Calculated properties

gamma-AlNaO₂ was studied in r2SCAN, where its band center of the strongest IR absorption equals 821 cm⁻¹, its integrated molar absorption coefficient of the strongest IR band equals 750 km/mol, its IR intensity summed over all modes equals 1975 km/mol and its highest infrared-active longitudinal optical mode frequency equals 930 cm⁻¹. Within r2SCAN, MgO₅Te₂ (space group No. 60) is found to have a band center of the strongest IR absorption of 404 cm⁻¹, an integrated molar absorption coefficient of the strongest IR band of 985 km/mol, an IR intensity summed over all modes of 6608 km/mol and a highest infrared-active longitudinal optical mode frequency of 805 cm⁻¹. CrTi2F9 (space group C2) was studied in r²SCAN+U and HSE06, where its band center of the strongest IR absorption equals 520 cm⁻¹, its integrated molar absorption coefficient of the strongest IR band equals 1281 km/mol, its IR intensity summed over all modes equals 6180 km/mol and its highest infrared-active longitudinal optical mode frequency equals 719 cm⁻¹. Within r²SCAN and HSE06, Gd3ZnAlS7 (space group P63) is found to have a band center of the strongest IR absorption of 237 cm⁻¹, an integrated molar absorption coefficient of the strongest IR band of 1021 km/mol, an IR intensity summed over all modes of 5417 km/mol and a highest infrared-active longitudinal optical mode frequency of 485 cm⁻¹. Within r2SCAN, InNa₃O₈P₂ (space group No. 12) is found to have a band center of the strongest IR absorption of 944 cm⁻¹, an integrated molar absorption coefficient of the strongest IR band of 2029 km/mol, an IR intensity summed over all modes of 7636 km/mol and a highest infrared-active longitudinal optical mode frequency of 1196 cm⁻¹. Within r²SCAN+rVV10 and r²SCAN, the magnesium beryllium telluride MgBe₂Te₃ (space group No. 9) is found to have a band center of the strongest IR absorption of 416 cm⁻¹, an integrated molar absorption coefficient of the strongest IR band of 557 km/mol, an IR intensity summed over all modes of 2282 km/mol and a highest infrared-active longitudinal optical mode frequency of 470 cm⁻¹. the cobalt chromium selenide Co₃CrSe₄ (space group No. 215) was studied in r²SCAN+U and HSE06, where its band center of the strongest IR absorption equals 221 cm⁻¹, its integrated molar absorption coefficient of the strongest IR band equals 361 km/mol, its IR intensity summed over all modes equals 1455 km/mol and its highest infrared-active longitudinal optical mode frequency equals 294 cm⁻¹. MgTiTeO6 (space group P-31c) was studied in r2SCAN, where its band center of the strongest IR absorption equals 322 cm⁻¹, its integrated molar absorption coefficient of the strongest IR band equals 3093 km/mol, its IR intensity summed over all modes equals 8659 km/mol and its highest infrared-active longitudinal optical mode frequency equals 760 cm⁻¹. rock-salt CaSe (space group Fm-3m) was studied in r²SCAN+rVV10 and r²SCAN, where its band center of the strongest IR absorption equals 186 cm⁻¹, its integrated molar absorption coefficient of the strongest IR band equals 596 km/mol, its IR intensity summed over all modes equals 596 km/mol and its highest infrared-active longitudinal optical mode frequency equals 269 cm⁻¹. In experiments on it, the zone-centre LO phonon is 220 cm⁻¹. CuFSSr (space group No. 129) was studied in r2SCAN, where its band center of the strongest IR absorption equals 155 cm⁻¹, its integrated molar absorption coefficient of the strongest IR band equals 385 km/mol, its IR intensity summed over all modes equals 1067 km/mol and its highest infrared-active longitudinal optical mode frequency equals 400 cm⁻¹. the zinc nickel scandium oxide ZnNiScO₄ (space group No. 15) was studied in r²SCAN+U and HSE06, where its band center of the strongest IR absorption equals 479 cm⁻¹, its integrated molar absorption coefficient of the strongest IR band equals 811 km/mol, its IR intensity summed over all modes equals 4587 km/mol and its highest infrared-active longitudinal optical mode frequency equals 673 cm⁻¹. Within r2SCAN, BaSrAg2S2F2 (space group P4mm) is found to have a band center of the strongest IR absorption of 126 cm⁻¹, an integrated molar absorption coefficient of the strongest IR band of 859 km/mol, an IR intensity summed over all modes of 2319 km/mol and a highest infrared-active longitudinal optical mode frequency of 366 cm⁻¹. Within r2SCAN, the strontium terbium rhodium oxide Sr₃TbRhO₆ (space group No. 167) is found to have a band center of the strongest IR absorption of 483 cm⁻¹, an integrated molar absorption coefficient of the strongest IR band of 1535 km/mol, an IR intensity summed over all modes of 6488 km/mol and a highest infrared-active longitudinal optical mode frequency of 595 cm⁻¹. Ca₃GeO (space group No. 62) was studied in r2SCAN, where its band center of the strongest IR absorption equals 335 cm⁻¹, its integrated molar absorption coefficient of the strongest IR band equals 716 km/mol, its IR intensity summed over all modes equals 3643 km/mol and its highest infrared-active longitudinal optical mode frequency equals 429 cm⁻¹. ZnBeS2 (space group Pna21) was studied in r2SCAN, where its band center of the strongest IR absorption equals 526 cm⁻¹, its integrated molar absorption coefficient of the strongest IR band equals 352 km/mol, its IR intensity summed over all modes equals 1743 km/mol and its highest infrared-active longitudinal optical mode frequency equals 605 cm⁻¹. the manganese iron gallium oxide MnFeGaO₄ (space group No. 74) was studied in r²SCAN+U and HSE06, where its band center of the strongest IR absorption equals 311 cm⁻¹, its integrated molar absorption coefficient of the strongest IR band equals 1075 km/mol, its IR intensity summed over all modes equals 5036 km/mol and its highest infrared-active longitudinal optical mode frequency equals 649 cm⁻¹. EuB4O7 (space group Pmn21) was studied in r²SCAN and HSE06, where its band center of the strongest IR absorption equals 1010 cm⁻¹, its integrated molar absorption coefficient of the strongest IR band equals 1729 km/mol, its IR intensity summed over all modes equals 12079 km/mol and its highest infrared-active longitudinal optical mode frequency equals 1342 cm⁻¹. Within r2SCAN, As₂Ba₂O₂Zn₃ (space group No. 139) is found to have a band center of the strongest IR absorption of 241 cm⁻¹, an integrated molar absorption coefficient of the strongest IR band of 2002 km/mol, an IR intensity summed over all modes of 4946 km/mol and a highest infrared-active longitudinal optical mode frequency of 409 cm⁻¹. BaN₈OSi₆ (space group No. 44) was studied in r2SCAN, where its band center of the strongest IR absorption equals 853 cm⁻¹, its integrated molar absorption coefficient of the strongest IR band equals 3960 km/mol, its IR intensity summed over all modes equals 19411 km/mol and its highest infrared-active longitudinal optical mode frequency equals 1238 cm⁻¹. Within r2SCAN, CaLaAlO4 (space group I4mm) is found to have a band center of the strongest IR absorption of 178 cm⁻¹, an integrated molar absorption coefficient of the strongest IR band of 1679 km/mol, an IR intensity summed over all modes of 5997 km/mol and a highest infrared-active longitudinal optical mode frequency of 778 cm⁻¹. Within r2SCAN, the zinc molybdenum nitride ZnMoN₂ (space group No. 194) is found to have a band center of the strongest IR absorption of 528 cm⁻¹, an integrated molar absorption coefficient of the strongest IR band of 1098 km/mol, an IR intensity summed over all modes of 2262 km/mol and a highest infrared-active longitudinal optical mode frequency of 721 cm⁻¹. Within r²SCAN+rVV10 and r²SCAN, Sr3GeSe4 (space group Pmm2) is found to have a band center of the strongest IR absorption of 30 cm⁻¹, an integrated molar absorption coefficient of the strongest IR band of 481 km/mol, an IR intensity summed over all modes of 2118 km/mol and a highest infrared-active longitudinal optical mode frequency of 209 cm⁻¹. GeMnO₁₂S₃ (space group No. 161) was studied in r²SCAN+U and HSE06, where its band center of the strongest IR absorption equals 935 cm⁻¹, its integrated molar absorption coefficient of the strongest IR band equals 2068 km/mol, its IR intensity summed over all modes equals 13134 km/mol and its highest infrared-active longitudinal optical mode frequency equals 1324 cm⁻¹. Ag₂Co₃O₁₄P₄ (space group No. 2) was studied in r²SCAN+U and HSE06, where its band center of the strongest IR absorption equals 1048 cm⁻¹, its integrated molar absorption coefficient of the strongest IR band equals 1933 km/mol, its IR intensity summed over all modes equals 16158 km/mol and its highest infrared-active longitudinal optical mode frequency equals 1229 cm⁻¹. Within r2SCAN, the barium silver tin fluoride BaAg₂SnF₈ (space group No. 10) is found to have a band center of the strongest IR absorption of 547 cm⁻¹, an integrated molar absorption coefficient of the strongest IR band of 299 km/mol, an IR intensity summed over all modes of 2307 km/mol and a highest infrared-active longitudinal optical mode frequency of 580 cm⁻¹. Within r²SCAN+rVV10 and r²SCAN, PS₂Se₂Y (space group No. 2) is found to have a band center of the strongest IR absorption of 510 cm⁻¹, an integrated molar absorption coefficient of the strongest IR band of 378 km/mol, an IR intensity summed over all modes of 1628 km/mol and a highest infrared-active longitudinal optical mode frequency of 547 cm⁻¹. the strontium gallium ruthenium oxide Sr₄GaRuO₈ (space group No. 65) was studied in r²SCAN and HSE06, where its band center of the strongest IR absorption equals 638 cm⁻¹, its integrated molar absorption coefficient of the strongest IR band equals 1685 km/mol, its IR intensity summed over all modes equals 13351 km/mol and its highest infrared-active longitudinal optical mode frequency equals 750 cm⁻¹. SmMnSbO (space group P4/nmm) was studied in r²SCAN and PBEsol+U, where its band center of the strongest IR absorption equals 327 cm⁻¹, its integrated molar absorption coefficient of the strongest IR band equals 1469 km/mol, its IR intensity summed over all modes equals 2821 km/mol and its highest infrared-active longitudinal optical mode frequency equals 502 cm⁻¹. the nickel titanium fluoride NiTiF₆ (space group No. 148) was studied in r²SCAN+U and HSE06, where its band center of the strongest IR absorption equals 543 cm⁻¹, its integrated molar absorption coefficient of the strongest IR band equals 1901 km/mol, its IR intensity summed over all modes equals 3770 km/mol and its highest infrared-active longitudinal optical mode frequency equals 730 cm⁻¹. AgBrH₃N (space group No. 11) was studied in r²SCAN+rVV10 and r²SCAN, where its band center of the strongest IR absorption equals 3488 cm⁻¹, its integrated molar absorption coefficient of the strongest IR band equals 605 km/mol, its IR intensity summed over all modes equals 1840 km/mol and its highest infrared-active longitudinal optical mode frequency equals 3503 cm⁻¹. 6H-SZn (space group No. 186) was studied in r2SCAN, where its band center of the strongest IR absorption equals 274 cm⁻¹, its integrated molar absorption coefficient of the strongest IR band equals 350 km/mol, its IR intensity summed over all modes equals 534 km/mol and its highest infrared-active longitudinal optical mode frequency equals 342 cm⁻¹. Experimentally, SZn (sphalerite, F-43m) has a zone-centre LO phonon of 350 cm⁻¹ (298 K, natural grains in sulfide ore, Raman). BiSbSe₃ (space group No. 62) was studied in r²SCAN+rVV10 and r²SCAN, where its band center of the strongest IR absorption equals 89 cm⁻¹, its integrated molar absorption coefficient of the strongest IR band equals 966 km/mol, its IR intensity summed over all modes equals 2248 km/mol and its highest infrared-active longitudinal optical mode frequency equals 207 cm⁻¹.